First-principles data

At the PBEsol level, orthorhombic TaCu (Cmcm) shows a D_calc of 13.91 g/cm³, an average nearest-neighbor distance ⟨dNN⟩ of 2.569 angstrom, a unit-cell parameter a of 2.669 angstrom, a cell length b of 10.47 angstrom, a c of 4.178 angstrom and an average distance from the Ta site to its 13 nearest neighbors of 2.811 angstrom.